Calculated properties

MoGeSi (P21/m), +3% uniaxial strain along [100]
functional: PET-OMat-S (machine-learned potential)
strain energy per atom: 8.677 meV per atom
uniaxial stress (tension positive): 6.154 GPa

Sn2Ge5Si (P3m1), -2.4% biaxial strain in the (0001) plane, other dimensions held
functional: PBEsol
remark: doubtful
strain energy per atom: 15.62 meV per atom

Cs₂Ge₂Cl₃Br₃ (Cm), +2.4% biaxial strain in the (001) plane, other dimensions held
functional: SevenNet-0 (machine-learned potential)
strain energy per atom: 2.195 meV per atom
average in-plane stress (σxx + σyy)/2 (tensile > 0): 0.376 GPa

Hf3Ti3N4O6 (Cm), +1.2% biaxial strain in the (001) plane
functional: PBEsol
strain energy per atom: 4.318 meV per atom
average in-plane stress (σxx + σyy)/2 (tensile > 0): 4.785 GPa

MoTeO₆ (Pmn2₁), -1.5% biaxial strain in the (010) plane, other dimensions held
functional: rev-vdW-DF2
strain energy per atom: 5.504 meV per atom
average in-plane stress (σxx + σyy)/2 (tensile > 0): -4.576 GPa

Cu₂Co₃ (P3m1), +2% biaxial strain in the (0001) plane
functional: PBE
remark: doubtful
strain energy per atom: 9.831 meV per atom

SiO₂ (silica) (P3₁21), +3.6% biaxial strain in the (0001) plane, other dimensions held
functional: LDA
strain energy per atom: 6.293 meV per atom
average in-plane stress (σxx + σyy)/2 (tensile > 0): 2.554 GPa

Nb₃AsP₂ (Cm), +1% biaxial strain in the (010) plane
functional: PBEsol
strain energy per atom: 2.686 meV per atom
average in-plane stress (σxx + σyy)/2 (tensile > 0): 2.741 GPa

Ni₃PdFe₂Mn₂ (P4mm), +0.75% uniaxial strain along [001]
functional: PET-OMat-S (machine-learned potential)
strain energy per atom: 0.224 meV per atom
uniaxial stress (tension positive): 0.709 GPa

K2NaAlF6 (Fm-3m), -0.75% biaxial strain in the (111) plane
functional: PBE
strain energy per atom: 0.670 meV per atom
average in-plane stress (σxx + σyy)/2 (tensile > 0): -0.656 GPa

hieratite (potassium hexafluorosilicate), +3% uniaxial strain along [111]
functional: LDA
strain energy per atom: 1.045 meV per atom
uniaxial stress (tension positive): 1.113 GPa

α-tantalum hemicarbide (P3̄m1), -1.5% biaxial strain in the (0001) plane, other dimensions held
functional: revPBE
strain energy per atom: 12.79 meV per atom
average in-plane stress (σxx + σyy)/2 (tensile > 0): -9.954 GPa